First-principles data

substrate-free HfO<sub>2</sub> film with a thickness of 6 cation layers, cut parallel to the (001) plane of the polar Pca21 crystal, polar axis c, 1×2 cell, with 2 × (OH⁻ added on the positive face and H⁺ added on the negative face), doped with 1 Ce for Hf per 52 Å² cell, dopants in the middle layers | r2SCAN+rVV10 (remark: not checked against measurements; includes a lasting rearrangement of the host) | solution energy (taking up fluorite CeO2 and giving off monoclinic HfO2): 0.532 eV per Ce